{"formula": "ordered Ga0.25Al0.75As", "sg": "P3m1, No. 156", "xc": "r²SCAN", "lowest zone-center optical phonon frequency (negative if imaginary) [cm⁻¹]": 56.63}